Simulation summary

Q: What does SCAN give for tetragonal ordered Mg0.5Zn0.5S [P-4m2, tetragonal] ((001) biaxial strain, ε = +1.5%)?
A: The volume is 21.1 Å³ per atom.

Task: estimate the DFT (PBEsol) result for CsHgAlP2 [C2/m].
Answer: electron effective mass 0.22 electron masses

Q: What does HISS give for NaCl-type gallium monotelluride (at p = 6 GPa)?
A: The density of states within about 0.2 eV of the Fermi level is 0.327 states/eV per atom and the mean Fermi velocity is 13.47 10⁵ m/s.

Q: What does DFT (PBEsol) give for tetragonal ordered Ta0.8Nb0.2W [P4/mmm, tetragonal]?
A: The lowest optical phonon at the zone centre (negative if imaginary) is 42.04 cm⁻¹.